Relaxed structures from a DFT study of these cases:
- bis(ethylcyclopentadienyl)ruthenium adsorbed on a full inhibitor layer of iodoethane (bound by EtI → C2H5* + I*; 1.7 per nm²) on bare TiN(100)
- the reaction [I]* + Ru(EtCp)2 → EtCp* + [I]Ru(EtCp) (Ru(EtCp)2 = bis(ethylcyclopentadienyl)ruthenium) at a full inhibitor layer of iodoethane (bound by EtI → C2H5* + I*; 1.7 per nm²) on bare TiN(100)
- bis(ethylcyclopentadienyl)ruthenium adsorbed on a full inhibitor layer of iodoethane (bound by EtI → C2H5* + I*; 1.7 per nm²), less one molecule per cell, on bare TiN(100)
- the reaction [I]* + Ru(EtCp)2 → EtCp* + [I]Ru(EtCp)* (Ru(EtCp)2 = bis(ethylcyclopentadienyl)ruthenium) at a full inhibitor layer of iodoethane (bound by EtI → C2H5* + I*; 1.7 per nm²), less one molecule per cell, on bare TiN(100)

They can include metastable forms and reference structures, such as a clean host or a free molecule. Learned potentials proposed many of the starting structures, and made any amorphous part.

A slab (C13H24I2N80Ti80), relaxed in r2SCAN+rVV10 with the first 80 atoms held:
199
Lattice="13.3585 0 0 0 13.3585 0 0 0 27.5" pbc="T T F"
N 0 0 6
N 6.679 0 6
Ti 4.676 0.668 6
Ti 11.355 0.668 6
N 2.672 1.336 6
N 9.351 1.336 6
Ti 0.668 2.004 6
Ti 7.347 2.004 6
N 5.343 2.672 6
N 12.023 2.672 6
Ti 3.34 3.34 6
Ti 10.019 3.34 6
N 1.336 4.008 6
N 8.015 4.008 6
Ti 6.011 4.676 6
Ti 12.691 4.676 6
N 4.008 5.343 6
N 10.687 5.343 6
Ti 2.004 6.011 6
Ti 8.683 6.011 6
N 0 6.679 6
N 6.679 6.679 6
Ti 4.676 7.347 6
Ti 11.355 7.347 6
N 2.672 8.015 6
N 9.351 8.015 6
Ti 0.668 8.683 6
Ti 7.347 8.683 6
N 5.343 9.351 6
N 12.023 9.351 6
Ti 3.34 10.019 6
Ti 10.019 10.019 6
N 1.336 10.687 6
N 8.015 10.687 6
Ti 6.011 11.355 6
Ti 12.691 11.355 6
N 4.008 12.023 6
N 10.687 12.023 6
Ti 2.004 12.691 6
Ti 8.683 12.691 6
Ti 0 0 8.112
Ti 6.679 0 8.112
N 4.676 0.668 8.112
N 11.355 0.668 8.112
Ti 2.672 1.336 8.112
Ti 9.351 1.336 8.112
N 0.668 2.004 8.112
N 7.347 2.004 8.112
Ti 5.343 2.672 8.112
Ti 12.023 2.672 8.112
N 3.34 3.34 8.112
N 10.019 3.34 8.112
Ti 1.336 4.008 8.112
Ti 8.015 4.008 8.112
N 6.011 4.676 8.112
N 12.691 4.676 8.112
Ti 4.008 5.343 8.112
Ti 10.687 5.343 8.112
N 2.004 6.011 8.112
N 8.683 6.011 8.112
Ti 0 6.679 8.112
Ti 6.679 6.679 8.112
N 4.676 7.347 8.112
N 11.355 7.347 8.112
Ti 2.672 8.015 8.112
Ti 9.351 8.015 8.112
N 0.668 8.683 8.112
N 7.347 8.683 8.112
Ti 5.343 9.351 8.112
Ti 12.023 9.351 8.112
N 3.34 10.019 8.112
N 10.019 10.019 8.112
Ti 1.336 10.687 8.112
Ti 8.015 10.687 8.112
N 6.011 11.355 8.112
N 12.691 11.355 8.112
Ti 4.008 12.023 8.112
Ti 10.687 12.023 8.112
N 2.004 12.691 8.112
N 8.683 12.691 8.112
N 13.357 0.007 10.242
Ti 4.668 0.638 10.222
Ti 11.344 0.676 10.227
N 2.671 1.336 10.242
N 9.35 1.338 10.246
Ti 0.672 2.034 10.227
Ti 7.355 2 10.23
N 5.339 2.669 10.243
N 12.021 2.676 10.245
Ti 3.312 3.35 10.226
Ti 10.035 3.391 10.222
N 1.334 4.013 10.242
N 8.014 4.009 10.243
Ti 6.015 4.701 10.22
Ti 12.702 4.676 10.24
N 4.007 5.344 10.249
N 10.694 5.349 10.245
Ti 2.003 6.006 10.243
Ti 8.682 6.011 10.233
N 0.001 6.681 10.249
Ti 11.348 7.319 10.237
Ti 4.658 7.351 10.24
N 2.677 8.013 10.24
N 9.35 8.014 10.244
Ti 0.709 8.668 10.221
Ti 3.345 10.019 10.237
Ti 9.97 10.034 10.222
N 1.336 10.686 10.242
N 8.009 10.679 10.227
Ti 12.688 11.347 10.228
N 10.686 12.024 10.232
Ti 8.664 12.64 10.224
Ti 2.014 12.687 10.217
N 6.679 13.357 10.243
N 6.677 6.69 10.277
Ti 7.351 8.701 10.252
N 5.345 9.35 10.254
N 12.019 9.342 10.251
Ti 6.04 11.345 10.252
N 4.015 12.013 10.268
Ti 2.671 1.33 12.243
Ti 9.348 1.355 12.226
Ti 5.357 2.66 12.225
Ti 8.007 4.014 12.245
Ti 9.328 8.035 12.24
Ti 12.032 9.36 12.232
Ti 1.336 10.694 12.24
Ti 10.665 12.02 12.222
Ti 6.689 13.32 12.242
Ti 13.347 13.351 12.229
N 4.683 0.674 12.336
Ti 12.022 2.676 12.254
N 3.348 3.325 12.333
N 10.008 3.334 12.338
N 6 4.649 12.308
N 12.704 4.677 12.34
Ti 4.002 5.336 12.261
N 2.005 6.011 12.345
N 8.693 6.015 12.337
Ti 0.009 6.68 12.253
N 4.669 7.355 12.349
N 0.658 8.696 12.334
N 7.355 8.694 12.334
Ti 5.386 9.373 12.259
N 3.344 10.017 12.332
N 10.017 10.025 12.307
N 6.029 11.35 12.333
N 1.981 12.698 12.308
N 8.683 12.692 12.314
N 11.342 0.671 12.388
N 0.66 1.995 12.362
N 7.35 1.997 12.388
Ti 6.66 6.645 12.412
N 11.355 7.362 12.379
N 12.684 11.357 12.383
Ti 3.976 12.044 12.404
Ti 1.343 3.982 12.541
Ti 10.677 5.357 12.525
Ti 2.684 8.039 12.539
Ti 8.077 10.69 12.974
H 12.065 3.319 14.656
C 1.546 3.955 14.672
C 10.842 5.138 14.654
H 3.261 5.321 14.726
H 0.752 6.693 14.727
C 2.462 8.059 14.659
H 11.039 9.087 14.704
H 11.499 10.792 14.868
H 1.309 2.946 15.031
H 10.347 3.052 15.028
H 11.613 5.854 14.969
H 3.264 7.411 15.036
H 0.346 8.39 15.03
H 2.703 9.072 15.004
C 8.309 9.512 15.048
C 7.109 10.268 15.028
C 7.468 11.64 15.017
C 8.884 11.712 15.046
H 3.665 3.63 15.051
H 0.748 4.606 15.051
H 9.894 5.483 15.089
H 8.359 8.432 15.092
H 6.103 9.876 15.092
C 9.406 10.402 15.09
H 6.77 12.465 15.063
H 9.471 12.621 15.056
C 11.18 3.745 15.168
C 2.902 4.397 15.206
I 6.563 6.252 15.187
C 1.107 7.623 15.2
I 3.668 12.195 15.185
C 10.837 10.012 15.266
H 11.446 3.724 16.231
H 2.897 4.628 16.278
H 1.115 7.406 16.275
C 11.172 9.763 16.74
H 12.22 9.482 16.854
H 10.554 8.959 17.142
H 10.99 10.659 17.334

A molecule (C7H9IRu), relaxed in r2SCAN+rVV10:
18
C7H9IRu
I 1.041 -2.202 -2.768
Ru 0.772 -1.497 -0.326
C 1.415 0.04 0.945
C 0.135 0.364 0.37
C -0.164 1.553 -0.48
C -1.305 1.349 -1.467
C -0.782 -0.664 0.796
C -0.072 -1.593 1.622
C 1.283 -1.158 1.714
H 2.328 0.595 0.786
H -0.396 2.394 0.186
H 0.75 1.83 -1.013
H -2.248 1.156 -0.953
H -1.096 0.504 -2.126
H -1.442 2.239 -2.081
H -1.82 -0.742 0.51
H -0.479 -2.493 2.057
H 2.08 -1.674 2.228

A slab (C18H28I2N80RuTi80), relaxed in r2SCAN+rVV10 with the first 80 atoms held:
209
Lattice="13.3585 0 0 0 13.3585 0 0 0 27.5" pbc="T T F"
N 0 0 6
N 6.679 0 6
Ti 4.676 0.668 6
Ti 11.355 0.668 6
N 2.672 1.336 6
N 9.351 1.336 6
Ti 0.668 2.004 6
Ti 7.347 2.004 6
N 5.343 2.672 6
N 12.023 2.672 6
Ti 3.34 3.34 6
Ti 10.019 3.34 6
N 1.336 4.008 6
N 8.015 4.008 6
Ti 6.011 4.676 6
Ti 12.691 4.676 6
N 4.008 5.343 6
N 10.687 5.343 6
Ti 2.004 6.011 6
Ti 8.683 6.011 6
N 0 6.679 6
N 6.679 6.679 6
Ti 4.676 7.347 6
Ti 11.355 7.347 6
N 2.672 8.015 6
N 9.351 8.015 6
Ti 0.668 8.683 6
Ti 7.347 8.683 6
N 5.343 9.351 6
N 12.023 9.351 6
Ti 3.34 10.019 6
Ti 10.019 10.019 6
N 1.336 10.687 6
N 8.015 10.687 6
Ti 6.011 11.355 6
Ti 12.691 11.355 6
N 4.008 12.023 6
N 10.687 12.023 6
Ti 2.004 12.691 6
Ti 8.683 12.691 6
Ti 0 0 8.112
Ti 6.679 0 8.112
N 4.676 0.668 8.112
N 11.355 0.668 8.112
Ti 2.672 1.336 8.112
Ti 9.351 1.336 8.112
N 0.668 2.004 8.112
N 7.347 2.004 8.112
Ti 5.343 2.672 8.112
Ti 12.023 2.672 8.112
N 3.34 3.34 8.112
N 10.019 3.34 8.112
Ti 1.336 4.008 8.112
Ti 8.015 4.008 8.112
N 6.011 4.676 8.112
N 12.691 4.676 8.112
Ti 4.008 5.343 8.112
Ti 10.687 5.343 8.112
N 2.004 6.011 8.112
N 8.683 6.011 8.112
Ti 0 6.679 8.112
Ti 6.679 6.679 8.112
N 4.676 7.347 8.112
N 11.355 7.347 8.112
Ti 2.672 8.015 8.112
Ti 9.351 8.015 8.112
N 0.668 8.683 8.112
N 7.347 8.683 8.112
Ti 5.343 9.351 8.112
Ti 12.023 9.351 8.112
N 3.34 10.019 8.112
N 10.019 10.019 8.112
Ti 1.336 10.687 8.112
Ti 8.015 10.687 8.112
N 6.011 11.355 8.112
N 12.691 11.355 8.112
Ti 4.008 12.023 8.112
Ti 10.687 12.023 8.112
N 2.004 12.691 8.112
N 8.683 12.691 8.112
N 0.001 0.01 10.245
N 6.679 0 10.24
Ti 4.672 0.644 10.23
Ti 11.336 0.669 10.23
N 2.672 1.336 10.245
N 9.352 1.347 10.249
Ti 0.678 2.038 10.225
Ti 7.36 1.997 10.225
N 5.341 2.673 10.247
N 12.021 2.672 10.246
Ti 3.314 3.35 10.221
Ti 10.029 3.373 10.231
N 1.332 4.007 10.244
N 8.013 4.008 10.243
Ti 6.015 4.704 10.226
Ti 12.696 4.677 10.232
N 4.004 5.343 10.245
N 10.691 5.341 10.242
Ti 1.989 5.972 10.229
Ti 8.689 6.01 10.227
N -0.001 6.679 10.245
Ti 4.683 7.34 10.228
Ti 11.342 7.309 10.224
N 2.671 8.011 10.247
N 9.35 8.016 10.247
Ti 0.664 8.682 10.228
Ti 7.336 8.659 10.228
N 12.02 9.342 10.244
N 5.342 9.351 10.25
Ti 3.347 10.043 10.224
Ti 10.022 10.022 10.229
N 1.336 10.686 10.243
N 8.01 10.68 10.239
Ti 6 11.364 10.235
Ti 12.693 11.356 10.223
N 10.687 12.023 10.241
Ti 2.019 12.684 10.22
Ti 8.682 12.693 10.216
N 6.681 6.68 10.264
N 4.009 12.023 10.261
Ti 2.675 1.328 12.245
Ti 5.349 2.669 12.227
Ti 12.022 2.671 12.238
Ti 8.01 4.022 12.238
Ti 2.669 8.022 12.231
Ti 9.345 8.009 12.243
Ti 12.025 9.361 12.234
Ti 1.341 10.69 12.245
Ti 8.017 10.682 12.243
Ti 10.684 12.028 12.243
Ti 13.352 13.352 12.229
Ti 6.685 -0.001 12.256
Ti 9.344 1.327 12.281
N 7.334 2.016 12.34
N 3.35 3.332 12.339
N 6.003 4.659 12.337
N 12.699 4.669 12.335
Ti 4.005 5.344 12.257
N 1.998 6.019 12.346
N 8.7 6.008 12.326
Ti 13.354 6.679 12.252
N 11.35 7.358 12.34
N 7.349 8.693 12.344
Ti 5.341 9.351 12.253
N 3.333 10.004 12.34
N 1.985 12.698 12.322
N 8.691 12.681 12.313
N 4.682 0.684 12.351
N 11.359 0.669 12.374
N 0.663 1.996 12.372
N 10.015 3.341 12.376
Ti 6.662 6.687 12.401
N 4.658 7.351 12.351
N 0.664 8.682 12.387
N 10.02 10.017 12.386
N 6.023 11.351 12.357
N 12.691 11.357 12.387
Ti 4.008 12.022 12.392
Ti 1.343 3.997 12.524
Ti 10.68 5.343 12.527
H 8.105 10.396 14.552
C 1.595 3.997 14.663
H 3.619 4.839 14.735
C 10.943 5.403 14.658
H 12.984 6.207 14.66
H 6.639 0.214 14.804
H 8.412 2.303 14.777
H 1.87 2.966 14.929
C 7.715 0.165 14.979
C 8.65 1.264 14.954
H 11.171 4.371 14.964
H 11.725 7.395 15.05
H 0.616 4.179 15.126
H 9.969 5.651 15.1
H 2.334 6.01 15.062
C 2.63 4.969 15.212
C 12.016 6.35 15.179
I 6.745 6.586 15.199
I 3.802 12.057 15.207
C 9.929 0.755 15.366
C 8.416 12.342 15.393
H 10.837 1.331 15.464
H 6.758 11.02 15.499
C 7.85 10.962 15.474
C 9.782 12.715 15.62
H 6.018 2.289 15.704
H 10.568 12.055 15.958
H 4.401 2.794 16.217
H 12.252 6.206 16.24
H 2.829 4.843 16.283
C 5.427 2.638 16.556
H 7.923 9.144 16.639
H 9.459 10.012 16.588
C 8.376 10.135 16.641
H 5.827 3.609 16.855
Ru 8.456 0.508 16.963
H 4.968 0.695 17.361
H 8.141 10.636 17.581
C 5.459 1.616 17.687
H 7.992 3.174 18.022
C 6.826 1.267 18.187
C 7.958 2.136 18.318
H 4.871 1.998 18.531
H 6.597 12.466 18.713
C 7.231 13.339 18.676
C 9.044 1.394 18.874
C 8.593 0.058 19.096
H 10.028 1.778 19.09
H 9.177 12.611 19.515

A slab (C18H28I2N80RuTi80), relaxed in r2SCAN+rVV10 with the first 80 atoms held:
209
Lattice="13.3585 0 0 0 13.3585 0 0 0 27.5" pbc="T T F"
N 0 0 6
N 6.679 0 6
Ti 4.676 0.668 6
Ti 11.355 0.668 6
N 2.672 1.336 6
N 9.351 1.336 6
Ti 0.668 2.004 6
Ti 7.347 2.004 6
N 5.343 2.672 6
N 12.023 2.672 6
Ti 3.34 3.34 6
Ti 10.019 3.34 6
N 1.336 4.008 6
N 8.015 4.008 6
Ti 6.011 4.676 6
Ti 12.691 4.676 6
N 4.008 5.343 6
N 10.687 5.343 6
Ti 2.004 6.011 6
Ti 8.683 6.011 6
N 0 6.679 6
N 6.679 6.679 6
Ti 4.676 7.347 6
Ti 11.355 7.347 6
N 2.672 8.015 6
N 9.351 8.015 6
Ti 0.668 8.683 6
Ti 7.347 8.683 6
N 5.343 9.351 6
N 12.023 9.351 6
Ti 3.34 10.019 6
Ti 10.019 10.019 6
N 1.336 10.687 6
N 8.015 10.687 6
Ti 6.011 11.355 6
Ti 12.691 11.355 6
N 4.008 12.023 6
N 10.687 12.023 6
Ti 2.004 12.691 6
Ti 8.683 12.691 6
Ti 0 0 8.112
Ti 6.679 0 8.112
N 4.676 0.668 8.112
N 11.355 0.668 8.112
Ti 2.672 1.336 8.112
Ti 9.351 1.336 8.112
N 0.668 2.004 8.112
N 7.347 2.004 8.112
Ti 5.343 2.672 8.112
Ti 12.023 2.672 8.112
N 3.34 3.34 8.112
N 10.019 3.34 8.112
Ti 1.336 4.008 8.112
Ti 8.015 4.008 8.112
N 6.011 4.676 8.112
N 12.691 4.676 8.112
Ti 4.008 5.343 8.112
Ti 10.687 5.343 8.112
N 2.004 6.011 8.112
N 8.683 6.011 8.112
Ti 0 6.679 8.112
Ti 6.679 6.679 8.112
N 4.676 7.347 8.112
N 11.355 7.347 8.112
Ti 2.672 8.015 8.112
Ti 9.351 8.015 8.112
N 0.668 8.683 8.112
N 7.347 8.683 8.112
Ti 5.343 9.351 8.112
Ti 12.023 9.351 8.112
N 3.34 10.019 8.112
N 10.019 10.019 8.112
Ti 1.336 10.687 8.112
Ti 8.015 10.687 8.112
N 6.011 11.355 8.112
N 12.691 11.355 8.112
Ti 4.008 12.023 8.112
Ti 10.687 12.023 8.112
N 2.004 12.691 8.112
N 8.683 12.691 8.112
N 0.002 0.01 10.245
N 6.68 0.001 10.242
Ti 4.671 0.645 10.229
Ti 11.336 0.67 10.23
N 2.673 1.336 10.245
N 9.353 1.347 10.248
Ti 0.679 2.038 10.226
Ti 7.361 1.997 10.225
N 5.341 2.674 10.247
N 12.021 2.672 10.246
Ti 3.314 3.351 10.221
Ti 10.028 3.372 10.231
N 1.332 4.007 10.244
N 8.013 4.009 10.244
Ti 6.015 4.704 10.226
Ti 12.696 4.677 10.233
N 4.004 5.344 10.246
N 10.691 5.341 10.242
Ti 1.988 5.972 10.23
Ti 8.689 6.01 10.227
N -0.001 6.68 10.245
Ti 4.683 7.34 10.229
Ti 11.342 7.309 10.224
N 2.671 8.011 10.247
N 9.35 8.016 10.247
Ti 0.664 8.682 10.228
Ti 7.336 8.659 10.228
N 12.02 9.342 10.244
N 5.342 9.351 10.25
Ti 3.347 10.043 10.225
Ti 10.022 10.022 10.229
N 1.336 10.686 10.243
N 8.01 10.681 10.239
Ti 6 11.364 10.235
Ti 12.693 11.356 10.223
N 10.687 12.023 10.241
Ti 2.02 12.684 10.22
Ti 8.682 12.694 10.215
N 6.682 6.68 10.264
N 4.01 12.023 10.26
Ti 2.675 1.327 12.245
Ti 5.348 2.67 12.226
Ti 12.022 2.672 12.238
Ti 8.01 4.021 12.239
Ti 2.668 8.023 12.232
Ti 9.345 8.011 12.244
Ti 12.025 9.361 12.234
Ti 1.341 10.691 12.245
Ti 8.016 10.684 12.241
Ti 10.684 12.027 12.244
Ti 13.352 13.353 12.229
Ti 6.685 0 12.256
N 4.682 0.684 12.349
Ti 9.345 1.327 12.281
N 7.334 2.016 12.34
N 3.351 3.332 12.338
N 6.003 4.66 12.336
N 12.699 4.669 12.335
Ti 4.006 5.345 12.257
N 1.998 6.019 12.347
N 8.7 6.008 12.327
Ti 13.355 6.679 12.253
N 11.35 7.359 12.339
N 7.349 8.694 12.345
Ti 5.342 9.351 12.254
N 3.334 10.005 12.342
N 1.985 12.698 12.323
N 8.691 12.682 12.312
N 11.36 0.669 12.372
N 0.662 1.996 12.372
N 10.015 3.341 12.377
Ti 6.663 6.686 12.401
N 4.658 7.351 12.352
N 0.665 8.682 12.387
N 10.021 10.018 12.386
N 6.023 11.352 12.357
N 12.691 11.357 12.387
Ti 4.01 12.022 12.393
Ti 1.343 3.997 12.525
Ti 10.68 5.344 12.526
H 8.074 10.416 14.542
C 1.594 3.988 14.663
H 3.631 4.795 14.748
C 10.949 5.409 14.657
H 12.993 6.205 14.656
H 6.653 0.213 14.848
H 8.415 2.311 14.78
H 1.857 2.953 14.927
C 7.731 0.168 14.997
C 8.662 1.272 14.95
H 11.176 4.378 14.965
H 11.739 7.401 15.038
H 0.617 4.181 15.126
H 9.977 5.66 15.101
H 2.364 5.991 15.06
C 2.642 4.945 15.217
C 12.025 6.355 15.173
I 6.74 6.577 15.2
I 3.817 12.071 15.207
C 9.954 0.768 15.331
H 10.862 1.347 15.408
C 8.449 12.348 15.393
C 7.888 10.966 15.49
H 6.8 11.022 15.587
C 9.819 12.726 15.587
H 5.974 2.248 15.799
H 10.615 12.07 15.911
H 12.261 6.216 16.235
H 2.829 4.821 16.29
H 4.367 2.697 16.387
H 9.569 9.984 16.459
H 8.034 9.128 16.614
C 8.494 10.116 16.599
C 5.41 2.567 16.681
Ru 8.523 0.513 16.959
H 5.794 3.545 16.979
H 5.051 0.597 17.471
H 8.338 10.6 17.564
C 5.521 1.531 17.794
H 8.014 3.168 18.016
C 6.917 1.227 18.241
C 8.025 2.132 18.322
H 4.951 1.878 18.664
C 7.383 13.313 18.715
C 9.156 1.428 18.838
H 6.783 12.417 18.772
H 10.139 1.842 19.003
C 8.759 0.078 19.081
H 9.388 12.649 19.468

A slab (C18H28I2N80RuTi80), relaxed in r2SCAN+rVV10 with the first 80 atoms held:
209
Lattice="13.3585 0 0 0 13.3585 0 0 0 27.5" pbc="T T F"
N 0 0 6
N 6.679 0 6
Ti 4.676 0.668 6
Ti 11.355 0.668 6
N 2.672 1.336 6
N 9.351 1.336 6
Ti 0.668 2.004 6
Ti 7.347 2.004 6
N 5.343 2.672 6
N 12.023 2.672 6
Ti 3.34 3.34 6
Ti 10.019 3.34 6
N 1.336 4.008 6
N 8.015 4.008 6
Ti 6.011 4.676 6
Ti 12.691 4.676 6
N 4.008 5.343 6
N 10.687 5.343 6
Ti 2.004 6.011 6
Ti 8.683 6.011 6
N 0 6.679 6
N 6.679 6.679 6
Ti 4.676 7.347 6
Ti 11.355 7.347 6
N 2.672 8.015 6
N 9.351 8.015 6
Ti 0.668 8.683 6
Ti 7.347 8.683 6
N 5.343 9.351 6
N 12.023 9.351 6
Ti 3.34 10.019 6
Ti 10.019 10.019 6
N 1.336 10.687 6
N 8.015 10.687 6
Ti 6.011 11.355 6
Ti 12.691 11.355 6
N 4.008 12.023 6
N 10.687 12.023 6
Ti 2.004 12.691 6
Ti 8.683 12.691 6
Ti 0 0 8.112
Ti 6.679 0 8.112
N 4.676 0.668 8.112
N 11.355 0.668 8.112
Ti 2.672 1.336 8.112
Ti 9.351 1.336 8.112
N 0.668 2.004 8.112
N 7.347 2.004 8.112
Ti 5.343 2.672 8.112
Ti 12.023 2.672 8.112
N 3.34 3.34 8.112
N 10.019 3.34 8.112
Ti 1.336 4.008 8.112
Ti 8.015 4.008 8.112
N 6.011 4.676 8.112
N 12.691 4.676 8.112
Ti 4.008 5.343 8.112
Ti 10.687 5.343 8.112
N 2.004 6.011 8.112
N 8.683 6.011 8.112
Ti 0 6.679 8.112
Ti 6.679 6.679 8.112
N 4.676 7.347 8.112
N 11.355 7.347 8.112
Ti 2.672 8.015 8.112
Ti 9.351 8.015 8.112
N 0.668 8.683 8.112
N 7.347 8.683 8.112
Ti 5.343 9.351 8.112
Ti 12.023 9.351 8.112
N 3.34 10.019 8.112
N 10.019 10.019 8.112
Ti 1.336 10.687 8.112
Ti 8.015 10.687 8.112
N 6.011 11.355 8.112
N 12.691 11.355 8.112
Ti 4.008 12.023 8.112
Ti 10.687 12.023 8.112
N 2.004 12.691 8.112
N 8.683 12.691 8.112
N 0.007 0.011 10.247
Ti 4.666 0.645 10.222
Ti 11.346 0.657 10.229
N 2.671 1.338 10.249
N 9.353 1.344 10.245
Ti 0.681 2.041 10.227
Ti 7.351 2 10.227
N 5.34 2.672 10.245
N 12.024 2.671 10.246
Ti 3.32 3.347 10.228
Ti 10.033 3.378 10.224
N 1.332 4.009 10.249
N 8.016 4.005 10.244
Ti 6.022 4.701 10.22
Ti 12.696 4.681 10.235
N 4.008 5.343 10.243
N 10.689 5.344 10.24
Ti 1.989 5.971 10.224
Ti 8.688 6.007 10.228
N 0 6.681 10.246
Ti 4.686 7.343 10.22
Ti 11.345 7.31 10.236
N 2.67 8.013 10.243
N 9.352 8.015 10.247
Ti 0.659 8.683 10.233
Ti 7.34 8.658 10.234
N 12.022 9.34 10.245
N 5.345 9.35 10.247
Ti 3.352 10.043 10.219
Ti 10.032 10.025 10.23
N 1.336 10.687 10.242
N 8.011 10.678 10.248
Ti 5.995 11.361 10.227
Ti 12.684 11.357 10.215
N 10.688 12.022 10.233
Ti 2.02 12.687 10.225
Ti 8.692 12.682 10.234
N 6.682 13.357 10.246
N 6.683 6.679 10.263
N 4.008 12.023 10.259
Ti 9.345 1.332 12.234
Ti 5.352 2.667 12.229
Ti 12.026 2.671 12.236
Ti 8.008 4.013 12.243
Ti 4.019 5.346 12.246
Ti 2.669 8.023 12.224
Ti 9.349 8.003 12.247
Ti 1.343 10.691 12.241
Ti 8.015 10.68 12.245
Ti 6.672 13.355 12.245
Ti 13.355 13.352 12.238
N 4.681 0.681 12.339
Ti 2.674 1.332 12.251
N 6.006 4.653 12.317
N 12.681 4.674 12.336
N 2.016 6.024 12.329
N 8.684 6.009 12.326
Ti -0.001 6.681 12.258
N 4.656 7.355 12.324
Ti 5.341 9.349 12.25
Ti 12.03 9.368 12.254
N 3.336 10.004 12.338
N 10.011 10.01 12.346
N 6.024 11.349 12.344
N 12.711 11.359 12.316
Ti 10.7 12.022 12.272
N 1.989 12.697 12.335
N 11.357 0.677 12.373
N 0.668 2.003 12.381
N 7.347 2.003 12.388
N 3.347 3.338 12.372
N 10.02 3.33 12.365
Ti 6.663 6.684 12.401
N 11.357 7.351 12.363
N 0.671 8.683 12.386
N 7.349 8.688 12.362
Ti 4.005 12.02 12.396
N 8.679 12.689 12.388
Ti 1.355 4.01 12.524
Ti 10.678 5.335 12.533
H 10.059 12.029 14.505
H 13.253 6.045 14.597
C 1.226 4.302 14.658
C 10.501 5.381 14.673
H 11.06 9.497 14.723
C 11.058 11.752 14.84
H 9.598 4.802 14.908
H 9.569 7.345 14.871
H 0.519 3.547 15.029
H 1.594 6.426 14.968
H 8.667 10.317 14.982
C 11.574 10.411 14.996
H 2.205 4.051 15.088
H 11.346 4.825 15.102
C 0.802 5.69 15.123
H 1.099 9.233 15.119
I 6.403 6.492 15.19
H 11.314 7.331 15.19
I 3.943 12.037 15.204
C 10.392 6.757 15.313
H 6.995 9.804 15.308
C 12.014 12.651 15.423
H 11.92 0.367 15.475
C 7.844 10.363 15.707
C 12.841 10.49 15.664
H 7.535 11.404 15.818
C 13.099 11.873 15.924
H 13.158 8.418 15.963
C 0.392 9.338 15.956
H 0.527 5.735 16.185
H 10.165 6.716 16.386
H 0.624 12.262 16.409
H 8.62 8.72 16.863
Ru 11.196 11.279 16.92
C 8.287 9.747 17.034
H 1.845 10.331 17.223
C 1.178 9.468 17.253
H 1.795 8.583 17.415
H 8.722 12.641 17.629
H 7.411 9.673 17.689
C 9.36 10.495 17.767
C 9.422 11.909 18.003
H 0.5 9.582 18.101
C 10.481 9.913 18.448
H 10.718 8.859 18.466
C 10.564 12.188 18.811
C 11.221 10.953 19.087
H 10.878 13.163 19.15
H 12.116 10.829 19.677
